When antifluorite sodium selenide [No. 225] (uniaxially strained by -2% along [001]) is calculated with GW (G₀W₀@PBE), the calculated direct gap E_g,dir is 3.473 eV.
We ran DFT (PBEsol) on ordered SnS1.5Se0.5 [No. 46] (+1% equibiaxial strain in (001)) (remark: doubtful) and found that its harmonic average of the effective mass of holes over crystal directions is 0.761 mₑ.